Crystal	Case	Functional	Remark	²⁷Al quadrupolar coupling constant [MHz]	Site spin magnetisation (Voronoi-cell integration) [electrons]
α-alumina	O monovacancy neighboring an O monovacancy, charge -1, spin 1/2, about Ci symmetry, nucleus: Al with 3 O at 1.88 to 2.06 Å, with the most spin, mean of 2 alike	PBEsol on HSE06 geometries	-	-12.9	0.179
wurtzite aluminum nitride	P substitutional on Al, charge +1, spin 1/2, about Cs symmetry, nucleus: Al with 4 N at 1.88 to 1.90 Å, 5.18 Å from the atom with the most spin, mean of 2 alike	DD-PBE0 on HSE06 geometries	this charge is never the stable one	1.83	0.003